At the BEEF-vdW level, Ag5CuAl4 (space group Pm) shows a mean density of states in a window of roughly ±0.4 eV centred on E_F of 0.244 states/eV per atom.